Simulation summary

hexagonal Al3PdCa3Ge2 in P-62m by r2SCAN+SOC (remark: doubtful) -> density of states within about 0.2 eV of the Fermi energy 0.393 states/eV per atom
trigonal AgCo2 in P-3m1 by PBEsol -> lowest zone-center optical phonon frequency (negative if imaginary) 44.01 cm^-1
LaZrTe3 in C2/m, (001) surface, 9.4 Å film by r2SCAN+SOC (remark: doubtful: it includes the strain energy of another functional's geometry) -> surface energy γ 0.25 J/m²
trigonal SrRa2Po3 (10-10) surface in P-3m1, d_slab = 4.4 Å by r²SCAN -> electron affinity (EA) 3.93 eV
orthorhombic Al2Ga3AsNP3 in C222_1 by PET-OMAD-S (machine-learned potential) -> E_form -0.47 eV atom⁻¹
LiTaO2 in P63/mmc, (11-20) surface, 4.3 Å film by HSE06 -> electron affinity (EA) 2.89 eV
tetragonal Ir2Sc3Mg (110) surface in P4/mmm, d_slab = 6.6 Å by r²SCAN -> vacuum work function 3.71 eV
monoclinic Ge6S3Se2Te in Cm by LDA -> calculated max. energy gap near E_F 0.260 eV, calculated energy gap between occupied and unoccupied states 0.260 eV
SnGe4SiN8 in I-4, neutral Si-on-Ge antisite, 28-atom cell, from the pure elements by MACE-MPA-0 (machine-learned potential) -> defect formation enthalpy ΔH_f -2.21 eV
rhombohedral GaScN2 (10-10) surface in R-3m, d_slab = 4.5 Å by r²SCAN -> surface energy γ 2.39 J/m²
Y2AsSb, (11-20) film, about 8 Å thick (on the ordered crystal's own axes), with La for the outermost Y by mBEEF -> density of states within about 0.2 eV of the Fermi energy 0.140 states/eV per atom
AlAg, film, in (100) orientation,, t_film ≈ 9 Å, surface ∥ parent {110}_cubic by r²SCAN -> density of states within about 0.2 eV of the Fermi energy 0.369 states/eV per atom
hexagonal Fe3GeTe2 in P6_3/mmc, neutral vacancy on the tellurium sublattice, pure-element reservoirs, 36-atom supercell by rVV10 -> defect formation enthalpy ΔH_f 1.71 eV
cubic Mn4TiSc in F-43m, tantalum incorporated on the scandium sublattice, site fraction 1/4 by PBEsol -> density of states within about 0.4 eV of the Fermi energy 1.215 states/eV per atom, degree of spin polarisation around E_F 19.16 %, total magnetic moment per cell 7.521 μ_B, largest single-site spin moment (m_max) 0.575 μ_B
monoclinic Au4Pd4RuBa3 in P2 by r²SCAN -> density of states within about 0.4 eV of the Fermi energy 0.576 states/eV per atom
monoclinic CuAg4 (001) surface in C2/m, d_slab = 11.4 Å by r²SCAN -> average nearest-neighbor distance ⟨d_NN⟩ 2.687 Å, slab thickness d between the centres of the outermost atoms 10.11 Å, shortest interatomic distance 2.462 Å